Relaxed structures from a DFT study of these cases:
- an Al vacancy with added H near the interface of amorphous Al2O3 on amorphous InGaZnO4
- an Al vacancy near the interface of amorphous Al2O3 on amorphous InGaZnO4

They can include metastable forms and reference structures, such as a clean host or a free molecule. Learned potentials proposed many of the starting structures, and made any amorphous part.

A periodic cell (Al51Ga20In20O158Zn20, charge -3), relaxed in r2SCAN:
269
Lattice="11 0 0 0 11 0 0 0 25.6374" pbc="T T T"
O 7.564 9.488 0.239
O 0.263 9.916 0.245
Ga 8.265 3.757 0.299
In 2.543 3.941 0.487
Zn 6.839 0.245 0.586
Zn 3.591 0.515 0.681
O 5.704 7.194 0.68
Ga 5.672 5.299 1.094
O 8.94 5.335 1.076
In 10.923 6.133 1.138
In 3.557 7.51 1.088
O 1.361 7.705 1.113
In 9.398 9.088 1.095
O 5.846 3.224 1.179
O 3.813 5.389 1.296
O 3.343 9.742 1.537
O 3.055 2.198 1.601
O 9.034 2.659 1.585
Zn 10.939 2.869 1.646
O 0.387 0.957 1.731
Zn 1.477 9.632 1.836
O 5.593 0.31 2.12
O 0.886 4.455 2.166
O 9.687 7.502 2.534
Ga 5.805 2.065 2.558
O 8.859 10.488 2.618
O 6.385 5.539 2.876
Zn 8.442 5.783 2.952
Ga 10.437 0.271 3.141
O 4.339 7.697 3.098
Ga 2.868 1.985 3.4
In 4.382 9.879 3.398
Zn 8.812 2.802 3.503
O 0.48 9.696 3.525
O 1.159 6.704 3.687
O 7.147 1.909 3.815
O 4.61 2.637 3.874
Ga 1.344 4.841 3.948
O 2.932 0.286 4.032
Zn 5.02 4.654 4.032
Ga 10.813 7.931 3.953
O 9.273 4.501 4.222
O 1.651 2.951 4.327
In 6.09 7.337 4.295
O 6.194 9.411 4.293
O 10.06 1.483 4.431
Zn 2.962 7.096 4.354
In 7.629 10.898 4.425
O 3.212 5.141 4.544
O 7.968 6.892 5.024
Zn 1.712 10.146 5.059
O 3.106 8.829 5.179
Ga 5.688 2.312 5.527
O 6.195 4.111 5.527
Zn 0.045 2.764 5.62
O 10.705 8.018 5.738
O 0.778 4.803 5.816
O 8.968 10.121 5.812
In 8.27 4.961 5.961
O 6.556 0.8 6.054
O 5.102 6.778 6.098
In 2.72 3.897 6.283
O 4.081 2.216 6.527
Zn 0.309 6.434 6.703
In 8.767 8.193 6.699
O 1.013 10.605 6.804
In 4.019 8.296 6.993
O 1.398 2.43 7.11
O 9.66 2.485 7.093
In 9.957 0.362 7.157
Zn 2.758 0.812 7.257
Zn 5.629 5.336 7.398
O 9.44 6.202 7.371
O 1.843 7.506 7.584
O 4.111 10.325 7.603
O 6.97 8.732 7.731
O 7.438 4.403 7.784
O 3.918 4.489 7.881
Ga 0.965 9.117 7.942
In 6.275 10.794 7.862
O 8.322 0.304 8.507
Ga 4.338 2.757 8.493
O 10.212 8.87 8.471
O 5.987 1.897 8.609
In 8.015 2.522 8.559
In 0.23 3.023 8.772
Zn 8.551 5.475 9.049
O 3.161 1.438 9.131
O 4.241 8.077 9.076
O 10.856 0.937 9.211
O 5.973 5.942 9.306
O 1.962 9.667 9.441
Zn 2.308 7.177 9.478
O 9.456 3.788 9.646
In 6.418 7.995 9.609
Ga 3.865 9.825 9.678
Zn 1.593 0.494 9.939
O 5.658 10.372 9.918
O 1.627 3.933 9.983
Ga 10.034 7.907 10.109
O 8.387 7.048 10.171
O 4.548 3.404 10.345
O 0.506 6.85 10.351
In 9.297 0.195 10.482
Ga 4.801 5.218 10.499
Zn 5.9 1.414 10.558
O 7.864 1.764 10.655
O 3.26 6.3 10.854
Ga 2.861 2.942 11.061
O 9.743 9.332 11.294
O 2.015 1.401 11.535
In 1.207 5.283 11.665
O 6.089 8.238 11.686
O 3.619 9.38 11.675
In 9.075 3.063 11.754
Ga 4.398 7.425 12.021
O 5.093 1.134 12.204
O 5.414 5.784 12.182
Zn 7.428 6.539 12.163
O 10.092 1.017 12.292
O 10.911 3.686 12.345
Zn 5.485 10.128 12.352
O 2.798 4.069 12.518
O 8.029 4.693 12.457
Ga 0.833 1.292 12.891
Ga 9.898 8.948 13.123
Ga 2.44 9.199 13.208
O 8.695 7.534 13.33
O 0.689 8.345 13.329
Zn 4.342 4.611 13.498
O 3.337 7.502 13.474
Ga 6.02 1.672 13.7
O 7.909 2.175 13.685
O 0.575 5.652 13.666
O 1.59 10.819 13.742
O 5.852 3.546 13.991
O 6.399 10.675 13.963
Al 7.618 4.033 14.059
Al 10.976 4.042 14.146
O 0.599 2.316 14.377
Al 0.699 7.09 14.603
O 9.638 10.072 14.562
In 9.328 1.145 14.844
O 9.333 3.882 14.894
O 7.276 5.573 14.994
Ga 8.507 6.947 15.097
O 3.112 9.321 15.088
O 4.054 5.65 15.248
Al 3.7 7.577 15.316
O 5.371 1.454 15.529
O 5.563 7.585 15.46
Al 1.905 10.52 15.491
O 10.27 7.441 15.567
O 1.998 6.837 15.713
Al 6.253 10.924 15.68
O 3.023 3.38 15.776
Al 5.71 5.826 15.908
O 0.675 4.28 15.953
Al 2.439 5.074 16.018
Al 1.337 2.536 16.076
Al 9.819 9.114 16.136
O 8.119 8.437 16.209
O 7.898 0.33 16.288
O 2.183 1.014 16.29
O 0.5 9.785 16.34
Al 4.606 2.812 16.379
O 10.459 1.956 16.596
Al 9.674 3.666 16.722
O 5.676 4.195 16.784
O 5.53 9.798 16.809
Al 6.5 8.229 16.89
O 7.97 2.897 17.267
O 8.908 5.188 17.299
O 3.837 7.731 17.343
O 6.576 6.413 17.471
Al 7.246 4.516 17.594
Al 7.851 1.246 17.793
O 2.445 5.248 17.81
Al 4.179 9.357 17.831
O 2.753 10.27 17.811
O 4.249 2.044 17.941
O 1.52 2.622 18.045
Al 1.015 9.678 18.031
Al 2.636 1.127 18.119
Al 2.626 6.919 18.315
O 10.101 9.18 18.428
O 10.342 3.584 18.529
O 1.294 8.036 18.547
Al 10.841 1.845 18.604
O 6.441 0.606 18.656
Al 1.116 4.343 18.652
O 6.739 8.571 18.701
O 0.789 0.245 18.835
O 9.256 0.918 18.815
O 0.125 5.824 18.957
Al 9.413 5.132 19.14
Al 7.178 6.852 19.146
Al 10.632 7.523 19.234
O 7.407 4.809 19.369
O 8.912 6.922 19.398
Al 5.083 1.602 19.458
O 4.542 9.402 19.647
Al 9.451 10.364 19.611
Al 6.36 10.035 19.75
O 3.299 0.986 19.904
O 3.385 6.79 19.929
O 1.875 4.256 20.339
O 0.42 1.953 20.446
O 5.913 6.472 20.379
O 5.948 2.869 20.463
O 7.969 10.204 20.491
Al 0.939 0.242 20.698
Al 4.797 7.826 20.726
Al 6.149 4.697 20.763
O 5.542 0.421 20.879
O 9.726 4.768 20.904
O 2.057 9.811 20.853
Al 3.734 10.557 20.905
Al 2.909 5.52 21.042
O 0.065 7.587 20.978
O 10.414 10.393 21.061
Al 1.272 3.03 21.469
O 6.145 8.84 21.504
O 4.339 4.64 21.645
Al 10.981 5.868 21.724
Al 1.636 8.214 21.75
Al 6.57 1.723 21.795
O 3.566 8.219 22.021
O 1.744 6.302 22.119
Al 7.569 9.652 22.111
O 8.25 2.372 22.233
O 7.175 4.889 22.303
Al 8.869 4.225 22.357
O 0.969 0.496 22.531
O 2.662 2.492 22.517
O 0.354 3.961 22.619
O 3.832 10.947 22.73
Al 4.117 3.419 22.904
Al 10.582 10.264 22.85
O 6.978 0.139 22.998
O 9.03 9.107 22.982
O 5.598 2.471 23.107
O 9.764 5.988 23.06
Al 2.444 0.875 23.304
O 0.741 8.886 23.274
Al 4.123 7.917 23.639
Al 6.567 5.773 23.713
O 5.013 6.456 23.661
Al 5.326 10.828 23.678
Al 9.255 7.496 23.754
Al 8.674 1.735 23.851
O 9.971 0.544 24.18
O 9.278 3.563 24.206
O 7.564 7.182 24.203
Al 0.069 3.929 24.315
O 5.335 9.143 24.266
O 4.038 3.513 24.677
O 2.801 8.042 24.762
O 2.142 0.538 24.969
Al 5.688 2.675 24.997
Al 1.022 8.405 25.006
O 5.152 0.845 25.128
O 6.667 4.615 25.096
O 7.468 1.959 25.155
O 0.971 5.143 25.195
O 10.235 7.683 25.226
Al 6.537 8.23 25.21
O 0.554 2.576 25.34
Al 0.434 0.743 25.502

A periodic cell (Al51Ga20In20O158Zn20, net moment 1 μB), relaxed in r2SCAN:
269
Lattice="11 0 0 0 11 0 0 0 25.6374" pbc="T T T"
O 7.595 9.473 0.234
O 0.289 9.909 0.244
Ga 8.3 3.727 0.317
In 2.579 3.942 0.501
Zn 6.928 0.233 0.683
Zn 3.564 0.53 0.69
O 5.729 7.172 0.668
Ga 5.705 5.286 1.085
O 8.987 5.305 1.073
In 3.596 7.507 1.083
O 1.405 7.71 1.126
In 9.43 9.088 1.078
O 5.87 3.214 1.183
In 10.964 6.129 1.156
O 3.85 5.379 1.319
O 3.093 2.195 1.635
O 9.074 2.64 1.619
Zn 10.978 2.874 1.645
O 3.371 9.788 1.583
O 0.405 0.955 1.754
Zn 1.494 9.638 1.836
O 0.937 4.449 2.166
O 5.819 0.279 2.333
O 9.671 7.51 2.521
O 8.829 10.556 2.542
Ga 5.831 2.098 2.583
O 6.416 5.534 2.871
Zn 8.464 5.781 2.932
Ga 10.405 0.289 3.14
O 4.351 7.691 3.087
Ga 2.872 2.01 3.433
Zn 8.881 2.826 3.534
O 0.436 9.702 3.487
In 4.33 9.876 3.471
O 1.104 6.693 3.673
O 7.173 2.058 3.852
O 4.621 2.673 3.89
Ga 10.779 7.943 3.944
Zn 5.008 4.687 3.984
Ga 1.349 4.849 3.958
O 2.938 0.34 4.135
O 9.358 4.531 4.231
In 7.465 10.92 4.237
O 1.649 2.982 4.349
Zn 2.919 7.101 4.266
In 6.086 7.327 4.295
O 10.108 1.443 4.536
O 6.086 9.396 4.454
O 3.218 5.167 4.555
O 7.974 6.903 5.006
Zn 1.636 10.16 5.016
O 3.008 8.823 5.105
Ga 5.728 2.398 5.514
O 6.18 4.214 5.548
Zn 0.12 2.879 5.64
O 8.824 10.11 5.638
O 10.705 8.094 5.733
O 0.836 4.872 5.866
In 8.315 4.992 5.944
O 6.64 0.909 6.012
O 5.078 6.791 6.099
In 2.779 4.027 6.356
O 4.127 2.316 6.556
In 8.745 8.234 6.638
Zn 0.328 6.513 6.713
O 0.905 10.727 6.726
In 9.83 0.504 6.763
In 3.937 8.295 6.91
Zn 2.742 0.892 7.061
O 9.713 2.621 7.063
O 1.487 2.514 7.162
Zn 5.652 5.346 7.339
O 4.17 10.388 7.306
O 9.447 6.252 7.354
O 1.808 7.633 7.563
O 7.011 8.784 7.732
In 6.401 10.826 7.735
O 7.445 4.453 7.776
Ga 0.862 9.234 7.848
O 3.976 4.495 8.023
O 8.432 0.416 8.389
O 10.143 8.915 8.424
In 8.049 2.574 8.526
Ga 4.357 2.692 8.523
O 6.037 1.92 8.63
In 0.234 3.083 8.765
Zn 8.539 5.56 8.999
O 4.196 8.301 9.017
O 3.291 1.161 9.069
O 5.907 6.047 9.23
Ga 3.873 10.199 9.216
O 1.954 9.733 9.334
O 10.918 1.091 9.364
Zn 2.262 7.573 9.538
O 9.442 3.877 9.623
In 6.318 8.109 9.569
O 5.665 10.445 9.8
Zn 1.612 0.527 10.002
O 1.643 3.963 9.996
Ga 9.977 7.97 10.035
O 8.332 7.094 10.175
Ga 4.648 5.245 10.282
O 0.475 6.967 10.333
In 9.361 0.255 10.437
O 4.48 3.375 10.381
Zn 5.982 1.343 10.547
O 7.918 1.785 10.651
O 3.183 6.391 10.747
Ga 2.8 3.038 11.159
O 9.802 9.402 11.24
O 2.116 1.416 11.608
In 1.175 5.416 11.6
In 9.111 3.151 11.67
O 5.987 8.314 11.661
O 3.508 9.353 11.814
Ga 4.282 7.503 11.911
O 5.385 5.83 11.989
Zn 7.395 6.522 11.999
O 10.944 3.738 12.246
O 5.25 1.063 12.275
O 10.069 1.093 12.444
Zn 5.289 10.117 12.375
O 2.8 4.24 12.541
O 8.094 4.773 12.512
Ga 0.874 1.237 12.927
Ga 9.896 8.933 13.044
O 8.343 7.845 13.188
O 0.629 8.252 13.306
Ga 2.348 9.12 13.252
Zn 4.301 4.96 13.442
O 3.362 7.347 13.48
Ga 5.906 1.958 13.687
O 7.762 2.202 13.704
O 0.617 5.628 13.655
O 1.497 10.743 13.81
O 5.817 3.809 13.89
Al 0.059 4.015 14.045
Al 7.745 4.026 14.068
O 6.304 10.116 14.145
O 0.857 2.426 14.293
Ga 7.204 8.518 14.43
O 9.545 10.066 14.453
In 9.305 1.154 14.733
Al 0.567 7.027 14.653
O 9.43 3.758 14.801
O 3.052 9.233 15.08
O 4.062 5.69 15.337
Al 3.581 7.513 15.306
O 5.298 1.469 15.396
O 7.156 5.008 15.424
O 5.815 7.531 15.353
O 10.175 7.435 15.532
Al 1.866 10.45 15.563
O 1.933 6.78 15.715
Al 6.175 10.94 15.732
O 3.014 3.386 15.79
Al 1.379 2.479 16.047
O 0.636 4.24 16.012
Al 9.785 9.043 15.957
Al 2.386 5.047 16.051
Al 5.659 5.786 16.054
O 8.008 8.778 16.15
O 7.798 0.508 16.191
O 2.237 0.968 16.278
O 0.397 9.786 16.368
O 10.518 1.879 16.467
Al 4.518 2.756 16.454
Al 9.876 3.609 16.615
O 5.515 9.748 16.855
O 5.519 4.142 16.994
Al 6.591 8.228 17.02
O 8.061 2.919 17.21
O 8.989 5.055 17.346
O 3.913 7.638 17.274
Al 7.227 4.478 17.495
O 6.622 6.408 17.491
O 2.697 10.14 17.735
Al 7.9 1.243 17.793
O 2.461 5.197 17.826
Al 4.154 9.285 17.847
O 4.251 1.856 17.928
O 1.542 2.556 18.039
Al 2.606 1.002 18.142
Al 0.934 9.584 18.058
Al 2.684 6.86 18.319
O 10.363 3.505 18.503
O 1.324 7.934 18.52
Al 10.893 1.78 18.643
O 10.165 9.106 18.612
O 6.501 0.575 18.653
Al 1.165 4.265 18.682
O 0.851 0.201 18.837
O 9.312 0.851 18.767
O 6.841 8.518 18.77
O 0.141 5.718 19.012
Al 9.437 5.007 19.241
Al 7.222 6.767 19.206
O 7.439 4.739 19.319
Al 10.672 7.438 19.259
O 8.958 6.804 19.393
Al 5.097 1.513 19.474
O 4.566 9.325 19.628
Al 9.467 10.332 19.675
Al 6.393 9.985 19.799
O 3.296 0.881 19.917
O 3.448 6.734 19.92
O 1.928 4.197 20.348
O 5.947 6.396 20.392
O 0.456 1.916 20.454
O 5.968 2.789 20.467
O 7.986 10.237 20.55
Al 0.992 0.195 20.719
Al 4.845 7.766 20.744
Al 6.159 4.612 20.766
O 5.544 0.343 20.874
O 2.072 9.738 20.856
Al 3.76 10.466 20.949
O 9.752 4.653 20.968
Al 2.965 5.465 21.041
O 0.106 7.475 21.006
O 10.451 10.379 21.097
Al 1.328 2.974 21.494
O 6.201 8.787 21.473
O 4.381 4.575 21.643
Al 6.584 1.644 21.821
Al 0.04 5.743 21.811
Al 1.676 8.176 21.785
O 3.617 8.21 22.017
O 1.809 6.277 22.113
Al 7.591 9.616 22.154
O 8.254 2.314 22.252
O 7.179 4.837 22.303
Al 8.84 4.148 22.401
O 1.018 0.468 22.538
O 2.716 2.441 22.52
O 0.479 3.98 22.64
O 3.872 10.903 22.77
Al 4.156 3.374 22.928
Al 10.616 10.243 22.879
O 6.979 0.096 23.022
O 9.066 9.07 22.994
O 5.615 2.393 23.136
O 9.794 5.937 23.093
Al 2.486 0.842 23.323
O 0.773 8.852 23.278
O 5.027 6.418 23.631
Al 4.162 7.894 23.646
Al 6.585 5.745 23.714
Al 9.287 7.456 23.772
Al 5.349 10.81 23.756
Al 8.7 1.697 23.873
O 10.004 0.518 24.189
O 9.319 3.521 24.19
O 7.588 7.153 24.196
Al 0.105 3.927 24.328
O 5.374 9.107 24.268
O 4.071 3.479 24.696
O 2.837 8.037 24.764
O 2.155 0.527 24.982
Al 5.72 2.64 25.028
Al 1.054 8.388 25.018
O 6.704 4.589 25.097
O 5.198 0.804 25.23
O 7.509 1.938 25.185
O 1.007 5.143 25.204
O 10.276 7.663 25.235
Al 6.58 8.21 25.217
O 0.578 2.568 25.348
Al 0.449 0.739 25.517

A periodic cell (Al51Ga20In20O158Zn20, charge -3), relaxed in r2SCAN:
269
Lattice="11 0 0 0 11 0 0 0 25.6374" pbc="T T T"
O 7.58 9.481 0.247
Ga 8.294 3.747 0.307
O 0.286 9.913 0.256
In 2.561 3.93 0.499
Zn 6.869 0.24 0.607
Zn 3.62 0.504 0.706
O 5.73 7.178 0.698
Ga 5.691 5.283 1.111
O 8.963 5.321 1.093
In 3.579 7.493 1.093
O 1.382 7.698 1.131
In 9.418 9.08 1.095
O 5.855 3.214 1.19
In 10.945 6.123 1.161
O 3.832 5.376 1.31
O 3.369 9.726 1.548
O 3.081 2.19 1.617
O 9.065 2.644 1.585
Zn 10.964 2.863 1.649
O 0.419 0.953 1.744
Zn 1.503 9.626 1.841
O 5.619 0.295 2.141
O 0.913 4.437 2.178
O 9.695 7.494 2.538
Ga 5.817 2.056 2.568
O 8.872 10.496 2.595
O 6.397 5.51 2.894
Zn 8.455 5.774 2.97
Ga 10.45 0.263 3.139
O 4.354 7.666 3.101
Ga 2.878 1.967 3.41
In 4.394 9.851 3.414
Zn 8.841 2.787 3.505
O 0.481 9.679 3.512
O 1.154 6.67 3.692
O 7.174 1.908 3.802
O 4.622 2.617 3.891
O 2.949 0.267 4.036
Zn 5.025 4.636 4.042
Ga 1.351 4.81 3.966
Ga 10.822 7.915 3.954
O 9.298 4.482 4.23
O 1.657 2.92 4.343
Zn 2.966 7.061 4.336
In 6.095 7.31 4.309
O 6.209 9.383 4.295
O 10.076 1.457 4.448
In 7.628 10.887 4.387
O 3.215 5.109 4.562
O 7.977 6.855 5.015
Zn 1.721 10.115 5.029
O 3.105 8.794 5.154
Ga 5.673 2.293 5.546
Zn 0.067 2.746 5.632
O 6.185 4.089 5.554
O 10.719 8.005 5.739
O 0.794 4.773 5.836
O 8.957 10.095 5.776
O 6.572 0.793 6.026
In 8.287 4.928 5.968
O 5.086 6.726 6.093
In 2.733 3.878 6.316
O 4.069 2.173 6.541
Zn 0.324 6.412 6.711
In 8.769 8.168 6.681
O 1.002 10.599 6.755
In 3.985 8.23 6.989
In 9.947 0.353 7.102
O 1.428 2.401 7.144
O 9.669 2.482 7.081
Zn 2.746 0.751 7.198
Zn 5.619 5.263 7.383
O 9.455 6.175 7.354
O 4.142 10.278 7.492
O 1.84 7.502 7.557
O 6.969 8.693 7.697
O 7.45 4.389 7.795
In 6.304 10.752 7.801
O 3.923 4.393 7.947
Ga 0.923 9.102 7.872
O 10.174 8.862 8.418
O 8.329 0.294 8.462
Ga 4.303 2.637 8.541
O 5.985 1.866 8.604
In 8.008 2.502 8.551
In 0.215 2.983 8.77
Zn 8.592 5.458 9.037
O 3.242 1.15 9.13
O 4.211 8.136 9.085
O 10.87 0.896 9.174
O 5.89 5.928 9.26
O 1.927 9.616 9.39
Zn 2.248 7.363 9.53
Ga 3.857 9.966 9.54
O 9.458 3.764 9.638
In 6.376 7.973 9.571
O 5.687 10.36 9.851
Zn 1.561 0.445 9.985
O 1.617 3.864 9.995
O 8.351 7.039 10.128
Ga 9.998 7.914 10.072
O 0.44 6.805 10.254
In 9.306 0.15 10.441
O 4.479 3.318 10.387
Ga 4.704 5.171 10.413
Zn 5.948 1.289 10.542
O 7.869 1.725 10.625
O 3.176 6.289 10.804
Ga 2.801 2.969 11.167
O 9.838 9.327 11.262
O 2.054 1.367 11.573
In 1.144 5.297 11.61
O 6.003 8.227 11.637
O 3.584 9.427 11.628
In 9.075 3.025 11.735
Ga 4.323 7.418 11.907
O 5.361 5.768 12.074
Zn 7.395 6.459 12.114
O 10.114 1.072 12.172
O 5.287 0.961 12.281
O 10.899 3.688 12.334
O 8.043 4.675 12.398
Zn 5.459 10.024 12.36
O 2.759 4.132 12.569
Ga 0.804 1.259 12.893
O 8.309 7.924 13.086
O 0.804 8.308 13.062
Ga 9.956 8.879 13.146
Ga 2.46 9.243 13.165
Zn 4.314 4.77 13.496
O 3.439 7.552 13.467
O 7.853 2.2 13.648
O 0.541 5.659 13.604
Ga 5.997 1.875 13.655
O 1.545 10.805 13.772
O 5.791 3.64 13.972
Al 10.958 4.064 14.131
Al 7.612 4.177 14.053
O 6.385 10.023 14.147
O 0.557 2.308 14.371
O 9.601 10.262 14.386
Al 0.71 7.138 14.45
Ga 7.197 8.325 14.45
O 7.172 5.681 14.822
In 9.338 1.31 14.864
O 9.315 3.81 14.911
O 10.229 7.779 15.008
O 3.071 9.326 15.094
O 4.103 5.749 15.308
Al 3.663 7.602 15.311
O 5.366 1.389 15.378
O 5.683 7.69 15.439
Al 1.861 10.517 15.529
O 1.958 6.84 15.625
O 3.06 3.417 15.742
Al 6.255 10.884 15.703
Al 9.768 9.207 15.848
O 0.691 4.295 15.912
Al 5.809 5.835 15.882
Al 2.44 5.104 15.997
Al 1.35 2.557 16.066
O 8.044 8.718 16.137
O 7.867 0.448 16.236
O 2.2 1.038 16.261
Al 4.646 2.811 16.316
O 0.383 9.871 16.372
O 10.497 1.992 16.634
Al 9.699 3.695 16.756
O 5.735 4.184 16.76
O 5.55 9.81 16.912
Al 6.588 8.26 17.047
O 8.01 2.906 17.326
O 3.851 7.733 17.294
O 8.94 5.181 17.381
O 6.588 6.456 17.492
Al 7.282 4.518 17.621
Al 7.889 1.25 17.808
O 2.44 5.273 17.785
Al 4.143 9.362 17.838
O 2.704 10.251 17.756
O 4.312 1.993 17.863
O 1.576 2.64 18.037
Al 2.652 1.119 18.092
Al 0.926 9.677 18.059
Al 2.649 6.929 18.315
O 1.312 8.03 18.526
Al 10.883 1.853 18.613
O 10.409 3.597 18.559
O 10.166 9.184 18.641
O 6.493 0.604 18.681
Al 1.165 4.345 18.685
O 9.294 0.914 18.823
O 6.834 8.568 18.8
O 0.833 0.272 18.858
O 0.184 5.825 19.067
Al 9.468 5.125 19.179
Al 7.218 6.813 19.212
Al 10.662 7.534 19.312
Al 5.114 1.599 19.43
O 7.384 4.827 19.398
O 8.949 6.894 19.462
O 4.555 9.396 19.642
Al 9.46 10.395 19.695
Al 6.383 10.047 19.797
O 3.352 0.982 19.855
O 3.423 6.794 19.918
O 1.958 4.242 20.344
O 5.931 6.484 20.431
O 0.464 1.972 20.466
O 5.952 2.865 20.467
O 7.975 10.266 20.562
Al 0.954 0.258 20.73
Al 4.818 7.839 20.742
Al 6.144 4.695 20.791
O 5.548 0.422 20.888
O 9.744 4.733 20.941
O 2.08 9.831 20.876
Al 3.759 10.578 20.907
Al 2.947 5.534 21.05
O 0.086 7.599 21.047
O 10.422 10.45 21.132
Al 1.329 3.038 21.485
O 6.156 8.866 21.525
O 4.371 4.649 21.666
Al 6.577 1.719 21.802
Al 0.014 5.849 21.751
Al 1.659 8.225 21.785
O 3.586 8.213 22.035
O 1.783 6.306 22.125
O 8.256 2.362 22.244
Al 7.586 9.658 22.157
O 7.182 4.881 22.325
Al 8.863 4.212 22.377
O 2.712 2.48 22.522
O 1.001 0.514 22.569
O 0.439 3.994 22.634
O 3.859 10.944 22.743
Al 4.147 3.424 22.921
Al 10.61 10.279 22.898
O 6.991 0.142 23.034
O 9.051 9.105 23.015
O 5.622 2.472 23.122
O 9.786 5.975 23.082
Al 2.481 0.876 23.33
O 0.774 8.903 23.305
Al 6.584 5.768 23.735
O 5.03 6.449 23.688
Al 4.141 7.909 23.654
Al 5.342 10.819 23.703
Al 9.276 7.486 23.767
Al 8.684 1.722 23.86
O 9.988 0.544 24.21
O 9.309 3.55 24.201
O 7.584 7.176 24.216
Al 0.099 3.934 24.319
O 5.35 9.133 24.286
O 4.06 3.511 24.692
O 2.819 8.029 24.776
O 2.175 0.534 24.994
Al 5.709 2.669 25.012
Al 1.043 8.397 25.027
O 5.174 0.841 25.148
O 6.693 4.606 25.113
O 7.489 1.96 25.171
O 0.991 5.144 25.215
O 10.259 7.675 25.239
Al 6.555 8.219 25.228
O 0.587 2.576 25.343
Al 0.464 0.743 25.517
